Compound & System & Theory & Remark & Result \\
\hline
amorphous In-Zn-O with In:Zn = 1:1 & O atom (neighbours Zn at 2.00 Å (which has 4 O), Zn at 2.03 Å (4 O), Zn at 2.07 Å (4 O), In at 2.21 Å (6 O); 3.42 Å from the defect) at an O vacancy holding one H (charge +1; as H on metal; the missing O was bonded to 1 In and 3 Zn; nearest metals Zn at 1.9 Å, In at 1.9 Å, Zn at 2.1 Å, Zn at 2.6 Å and Zn at 3.3 Å) & LAK on r2SCAN geometries & such values missed their lab check; a learned potential made the glass & ¹⁷O C_Q 2.69 MHz; asymmetry parameter of the nuclear quadrupole interaction 0.67 \\
a-InGaZnO4 & O atom (bonded to 1 In and 3 Ga; 3.44 Å from the defect) at interstitial H (charge -1; as a hydroxyl; nearest metals Ga at 2.3 Å, Ga at 2.4 Å, Ga at 2.7 Å, Zn at 2.7 Å and Zn at 2.7 Å) & r²SCAN & such values missed their lab check; a learned potential made the glass; the structure isn't a minimum in HSE06; it may ionize in a larger cell; metals trap two of the electrons, and in HSE06 such forms are almost never as stable as charge +1; includes a lasting rearrangement of the glass & ¹⁷O C_Q -3.83 MHz; asymmetry parameter of the nuclear quadrupole interaction 0.52 \\
a-InGaZnO (In:Ga:Zn = 4:1:1) & O atom (bonded to 1 In and 3 Zn at 1.96 to 2.35 Å), defect-free quenched configuration #3 & r²SCAN & such values missed their lab check; a learned potential made the glass & ¹⁷O C_Q 1.73 MHz; asymmetry parameter of the nuclear quadrupole interaction 0.62 \\
amorphous Ga-Zn-O with Ga:Zn = 1:1 & O atom (bonded to 2 Ga and 1 Zn; 2.75 Å from the defect) at interstitial H (charge -1; as H on metal; nearest metals Ga at 1.6 Å, Ga at 2.2 Å, Ga at 3.0 Å, Zn at 3.1 Å and Zn at 3.3 Å) & r²SCAN & such values missed their lab check; a learned potential made the glass; usually not the lowest form at this charge & ¹⁷O C_Q 5.50 MHz; asymmetry parameter of the nuclear quadrupole interaction 0.37 \\
a-InGaZnO (In:Ga:Zn = 2:2:1) & O atom (bonded to 2 In and 1 Ga at 1.84 to 2.20 Å), defect-free quenched configuration #3 & HSE06 on r2SCAN geometries & such values missed their lab check; a learned potential made the glass & ¹⁷O C_Q 5.59 MHz \\
a-In2O3 & O atom (neighbours In at 2.09 Å (which has 5 O), In at 2.18 Å (5 O), In at 2.29 Å (5 O), In at 2.45 Å (7 O); 2.47 Å from the defect) at an O vacancy holding one H (charge +1; as H on metal; the missing O was bonded to 3 In; nearest metals In at 1.6 Å, In at 2.2 Å, In at 2.4 Å, In at 3.1 Å and In at 3.8 Å) & r²SCAN & such values missed their lab check; a learned potential made the glass; includes a lasting rearrangement of the glass & ¹⁷O C_Q 3.05 MHz; asymmetry parameter of the nuclear quadrupole interaction 0.30 \\
amorphous In-Ga-O with In:Ga = 1:1 & O atom (bonded to 1 In and 2 Ga; 3.70 Å from the defect) at interstitial H (charge -1; as H on metal; nearest metals Ga at 1.6 Å, In at 1.9 Å, Ga at 2.7 Å, In at 2.9 Å and Ga at 3.0 Å) & LAK on r2SCAN geometries & such values missed their lab check; a learned potential made the glass; usually not the lowest form at this charge & ¹⁷O C_Q 3.52 MHz \\
amorphous In-Ga-Zn oxide (In:Ga:Zn = 1:3:2) & O atom (bonded to 1 In, 1 Ga and 2 Zn; 3.71 Å from the defect) at an O vacancy holding one H (charge +1; as H on metal; the missing O was bonded to 1 In, 1 Ga and 2 Zn; nearest metals Ga at 1.8 Å, Zn at 1.9 Å, In at 2.4 Å, Zn at 2.6 Å and Ga at 3.6 Å) & HSE06 on r2SCAN geometries & such values missed their lab check; a learned potential made the glass & ¹⁷O C_Q -2.88 MHz \\
amorphous In-Ga-Zn oxide (In:Ga:Zn = 5:1:6) & O atom (bonded to 2 In and 2 Zn at 2.03 to 2.23 Å), defect-free, quenched sample 3 & LAK on r2SCAN geometries & such values missed their lab check; a learned potential made the glass & ¹⁷O C_Q 2.44 MHz \\
a-InGaZnO (In:Ga:Zn = 2:1:1) & O atom (bonded to 2 In, 1 Ga and 1 Zn; 3.48 Å from the defect) at an O vacancy (charge +2; the missing O was bonded to 1 In, 1 Ga and 2 Zn; nearest metals Zn at 1.9 Å, Ga at 2.0 Å, In at 2.0 Å, Zn at 2.7 Å and Zn at 3.7 Å) & LAK on r2SCAN geometries & such values missed their lab check; a learned potential made the glass; includes a lasting rearrangement of the glass & ¹⁷O C_Q -2.08 MHz \\
a-InGaZnO (In:Ga:Zn = 2:1:2) & O atom (neighbours Ga at 1.83 Å (which has 4 O), Ga at 1.86 Å (5 O), Zn at 2.11 Å (5 O); 3.39 Å from the defect) at an O vacancy (charge 0; the missing O was bonded to 2 In and 2 Zn; nearest metals In at 2.0 Å, In at 2.2 Å, Zn at 2.6 Å, Zn at 3.1 Å and In at 3.7 Å) & r²SCAN & such values missed their lab check; a learned potential made the glass; it may ionize in a larger cell & ¹⁷O C_Q 3.64 MHz; asymmetry parameter of the nuclear quadrupole interaction 0.35 \\
a-InGaZnO (In:Ga:Zn = 2:3:1) & O atom (bonded to 1 In and 2 Ga; 3.65 Å from the defect) at interstitial H (charge -1; as H on metal; nearest metals Ga at 1.8 Å, In at 2.0 Å, Ga at 2.8 Å, Ga at 3.0 Å and Ga at 3.2 Å) & LAK on r2SCAN geometries & such values missed their lab check; a learned potential made the glass; usually not the lowest form at this charge & ¹⁷O C_Q 5.66 MHz \\
amorphous In-Ga-O with In:Ga = 3:1 & O atom (bonded to 4 In; 3.24 Å from the defect) at an O vacancy (charge +2; the missing O was bonded to 3 In and 1 Ga; nearest metals In at 2.4 Å, In at 2.4 Å, In at 2.7 Å, Ga at 3.0 Å and Ga at 3.5 Å) & r²SCAN & such values missed their lab check; a learned potential made the glass; includes a lasting rearrangement of the glass & ¹⁷O C_Q -2.05 MHz; asymmetry parameter of the nuclear quadrupole interaction 0.53 \\
amorphous Ga-Zn-O with Ga:Zn = 2:1 & O atom (bonded to 2 Ga and 2 Zn at 1.89 to 2.07 Å), defect-free quenched configuration #1 & LAK on r2SCAN geometries & such values missed their lab check; a learned potential made the glass & ¹⁷O C_Q 3.16 MHz \\
a-InGaZnO (In:Ga:Zn = 3:1:2) & O atom (neighbours Ga at 1.87 Å (which has 5 O), Zn at 1.97 Å (4 O), In at 2.07 Å (6 O), Zn at 2.32 Å (4 O); 3.83 Å from the defect) at interstitial H (charge -1; as H on metal; nearest metals Zn at 1.7 Å, Zn at 1.7 Å, In at 3.0 Å, In at 3.2 Å and Ga at 3.3 Å) & HSE06 on r2SCAN geometries & such values missed their lab check; a learned potential made the glass; the structure isn't a minimum in HSE06; usually not the lowest form at this charge; includes a lasting rearrangement of the glass & ¹⁷O C_Q -3.09 MHz; asymmetry parameter of the nuclear quadrupole interaction 0.55 \\
a-InGaZnO (In:Ga:Zn = 1:3:6) & O atom (bonded to 1 Ga and 3 Zn at 1.93 to 2.09 Å), defect-free quenched configuration #1 & r2SCAN with semicore states & such values missed their lab check; a learned potential made the glass; the sign means little, as η is near 1 & ¹⁷O C_Q -1.25 MHz \\
a-InGaZnO (In:Ga:Zn = 10:1:1) & O atom (bonded to 3 In; 3.83 Å from the defect) at an O vacancy holding two H (charge 0; as two H on metals; the missing O was bonded to 3 In; nearest metals In at 1.7 Å, In at 2.3 Å, In at 2.3 Å, In at 3.1 Å and In at 3.6 Å) & r²SCAN & such values missed their lab check; a learned potential made the glass & ¹⁷O C_Q 4.45 MHz; asymmetry parameter of the nuclear quadrupole interaction 0.22 \\
a-InGaZnO (In:Ga:Zn = 1:2:1) & O atom (bonded to 2 Ga and 2 Zn at 1.81 to 2.33 Å), defect-free quenched configuration #1 & LAK on r2SCAN geometries & such values missed their lab check; a learned potential made the glass & ¹⁷O C_Q 2.78 MHz \\
a-InGaZnO (In:Ga:Zn = 4:2:3) & O atom (bonded to 4 In; 3.60 Å from the defect) at an O vacancy (charge 0; the missing O was bonded to 4 In; nearest metals In at 2.2 Å, In at 2.2 Å, In at 2.4 Å, In at 2.4 Å and In at 3.1 Å) & HSE06 on r2SCAN geometries & such values missed their lab check; a learned potential made the glass & ¹⁷O C_Q 3.29 MHz \\
a-Ga2O3 & O atom (bonded to 4 Ga at 1.83 to 2.24 Å), defect-free quenched configuration #3 & r²SCAN & such values missed their lab check; a learned potential made the glass & ¹⁷O C_Q -4.20 MHz; asymmetry parameter of the nuclear quadrupole interaction 0.36 \\
a-InGaZnO (In:Ga:Zn = 1:1:2) & O atom (bonded to 1 In and 3 Zn at 1.94 to 2.25 Å), defect-free quenched configuration #1 & LAK on r2SCAN geometries & such values missed their lab check; a learned potential made the glass & ¹⁷O C_Q 0.89 MHz \\
a-InGaZnO (In:Ga:Zn = 2:1:3) & O atom (bonded to 3 Zn; 3.22 Å from the defect) at an O vacancy (charge 0; the missing O was bonded to 1 In, 1 Ga and 2 Zn; nearest metals Zn at 1.7 Å, In at 1.7 Å, Ga at 2.0 Å, Zn at 2.4 Å and Zn at 3.5 Å) & r²SCAN & such values missed their lab check; a learned potential made the glass; it may ionize in a larger cell; includes a lasting rearrangement of the glass & ¹⁷O C_Q 3.06 MHz; asymmetry parameter of the nuclear quadrupole interaction 0.80 \\
a-InGaZnO (In:Ga:Zn = 3:1:1) & O atom (bonded to 2 In, 1 Ga and 1 Zn; 3.04 Å from the defect) at interstitial H (charge +1; as a hydroxyl; nearest metals Ga at 2.4 Å, Zn at 2.7 Å, Zn at 2.8 Å, Zn at 2.9 Å and Ga at 3.0 Å) & LAK on r2SCAN geometries & such values missed their lab check; a learned potential made the glass; the sign means little, as η is near 1 & ¹⁷O C_Q 2.00 MHz \\